r²SCAN gives Ba$_2$MgN$_4$Re (P2$_1$/m) (at a temperature of 300 K) a phonon frequency at which cumulative κ$_{lat}$ reaches 50% of the total of 44 1/cm and a phonon frequency at which cumulative κ$_{lat}$ reaches 90% of the total of 114 1/cm.
GGA-PBEsol predicts that Co$_3$Pt$_5$ (P4/mmm) has an a-axis resistivity at 300 K of 4.0 μΩ-cm and a ρ$_c$(300 K) of 5.7 μΩ-cm.
r²SCAN gives TlBS3 (P21/c) (at 300 K) a phonon thermal conductivity of 0.53 W/m-K, a phonon thermal conductivity of the isotopically pure crystal of 0.54 W/m-K, a lattice thermal conductivity at a grain size of 100 nm of 0.51 W/m-K, a thermal diffusivity α (lattice only) of 0.34 mm²/s, a heat capacity at constant volume (C$_v$) of 1.53 MJ/(m³ K) and a heat-capacity-weighted relative anharmonic linewidth (% of phonon frequency) of 7.7.
r²SCAN gives CsLi2BS3 (Pnma) a square root of the per-axis mean-square displacement (MSD) of Cs at 0 K of 0.054 angstrom, a square root of the per-axis mean-square displacement (MSD) of Li at 0 K of 0.092 angstrom, a square root of the per-axis mean-square displacement (MSD) of B at 0 K of 0.064 angstrom and a square root of the per-axis mean-square displacement (MSD) of S at 0 K of 0.064 angstrom.